Computed values

compound, symmetry, system, measured, method, remark, EA [eV]
Ba2S3 (110), #109, 6.2 Å film, -, HSE06, -, 1.9
zinc blende SiGe (110), -, "5.9 Å film, hydrogen-capped", -, PBE+D2, -, 3.2
Zn2SeTe (11-20), #160, 4.2 Å film, -, GGA-PBE, -, 3.3
InAlN2 (11-20), #156, 8.3 Å film, -, GGA-PBE, -, 4.3
KAgSb2S4 (100), #5, 6.8 Å film, -, r²SCAN, -, 3.1
SnGeSeTe, R3m, "(11-20) surface, 4.2 Å film", -, HSE06, -, 3.7
Sn3Ge5S3Se5, #6, "sheet, 2 layers", -, LDA, doubtful, 4.3
2H-GaAs (10-10), -, 3.5 Å film, "GaAs (cubic, F-43m): electron affinity = 4.07 eV", PBE0@PBE, -, 2.9
In2S2Se (100), #5, 19.8 Å film, -, r2SCAN+D3(BJ), -, 5.5
In2TeSe, #8, "sheet, 1 layer", -, PBE+D3(BJ), doubtful, 4.1
WSSe, #156, "sheet, 3 layers", -, r²SCAN, doubtful, 5.3
wurtzite InP, P63mc, "(10-10) surface, 7.1 Å film", "InP (zinc blende, F-43m): electron affinity = 4.38 eV (300 K)", r²SCAN, -, 3.9